Computed values

Task: estimate the r2SCAN with spin-orbit coupling result for tetragonal Sc4NiBi2 in I4/mcm, no. 140.
Answer: r²SCAN bandgap E_g with SOC 0.00 eV

Task: estimate the r2SCAN with spin-orbit coupling result for hexagonal Sc2TlC in P63/mmc, no. 194.
Answer: r²SCAN bandgap E_g with SOC 0.00 eV

Q: What does r2SCAN with spin-orbit coupling give for HgInAsSe in R3m?
A: The r²SCAN bandgap E_g with SOC is 0.00 eV.

Task: estimate the r2SCAN with spin-orbit coupling result for tetragonal CuIn3Sb2Te2 in P-4m2, no. 115.
Answer: r²SCAN bandgap E_g with SOC 0.00 eV

Q: What does r2SCAN with spin-orbit coupling give for tetragonal CdIn2GeAs4 in I-42m, no. 121?
A: The r²SCAN bandgap E_g with SOC is 0.09 eV.

Q: What does r2SCAN with spin-orbit coupling give for tetragonal CaHfPt in P4/nmm, no. 129?
A: The r²SCAN bandgap E_g with SOC is 0.00 eV.

Q: What does r2SCAN with spin-orbit coupling give for SnGe2As3 in C2/m?
A: The r²SCAN bandgap E_g with SOC is 0.27 eV.

Task: estimate the r2SCAN with spin-orbit coupling result for monoclinic tantalum diantimonide in C2/m, no. 12.
Answer: r²SCAN bandgap E_g with SOC 0.00 eV